zincblende MgSe in F-43m by DFT-r2SCAN => mass density 3.27 g/cm3, decomposition energy (negative if stable) 5 meV atom⁻¹, cohesive energy of the solid 3.59 eV/atom [measured: MgSe (cubic): density = 4.2 g/cm³; MgSe (phase not stated): cohesive energy = 662 kJ/mol, or 3.43 eV per atom (heats of formation)]
HfNb8O48Pb16Ti3Zn4 in Cm by DFT-r2SCAN => mass density 8.24 g/cm3, decomposition energy (negative if stable) 36 meV atom⁻¹, cohesive energy of the solid 5.44 eV/atom
TlSe-type InTe2Tl by DFT-r2SCAN => mass density 6.99 g/cm3, decomposition energy (negative if stable) -72 meV atom⁻¹, cohesive energy of the solid 2.75 eV/atom
C3TaTi5 in P-3m1 by DFT-r2SCAN => mass density 6.28 g/cm3, decomposition energy (negative if stable) 39 meV atom⁻¹, cohesive energy of the solid 6.73 eV/atom, electronic density of states at the Fermi level N(E_F) 0.49 per eV per atom